Computed values

amorphous In-Si-Zn oxide (In:Si:Zn = 3:1:2) / TASK (remark: a learned potential made the glass; not checked against measurements) / mean electron effective mass: 0.319 m_e
amorphous In-Al oxide (In:Al = 2:1) / DFT (r2SCAN) (remark: a learned potential made the glass; not checked against measurements) / mean electron effective mass: 0.270 m_e / electronic dielectric constant: 3.87 / density: 5.73 g/cm³
amorphous In-Mg oxide (In:Mg = 5:1) / TASK (remark: a learned potential made the glass; not checked against measurements) / mean electron effective mass: 0.264 m_e
amorphous In2O3 / hybrid DFT (HSE06) (remark: a learned potential made the glass; not checked against measurements) / mean electron effective mass: 0.213 m_e
amorphous Ga-Zn-O (Ga:Zn = 1:1) / DFT (r2SCAN) (remark: a learned potential made the glass; not checked against measurements) / mean electron effective mass: 0.270 m_e
amorphous In-Ga-Zn oxide (In:Ga:Zn = 4:1:1) / DFT (r2SCAN) (remark: a learned potential made the glass; not checked against measurements) / mean electron effective mass: 0.211 m_e
amorphous In-Sn-Zn-O (In:Sn:Zn = 4:1:1) / TASK (remark: a learned potential made the glass; not checked against measurements) / mean electron effective mass: 0.244 m_e
amorphous Ga-Zn-O (Ga:Zn = 1:5) / hybrid DFT (HSE06) (remark: a learned potential made the glass; not checked against measurements) / mean electron effective mass: 0.279 m_e